Computed values

According to CAM-B3LYP+SOC, Si3GeO8 (space group Cc) (remark: doubtful: it includes the strain energy of another functional's geometry) has an energy of mixing from SiO2 and GeO2 in the C2/c structure of 4.167 meV/atom.
According to MACE-MPA-0 (machine-learned potential), ordered Si₀.₅Ge₀.₅O₂ (space group P1) has an energy of mixing from SiO2 and GeO2 in the C2/c structure of 10.83 meV/atom.
According to LDA, Si₂GeO₆ (space group Cc) (remark: doubtful: it includes the strain energy of another functional's geometry) has an energy of mixing from SiO2 and GeO2 in the C2/c structure of 12.59 meV/atom.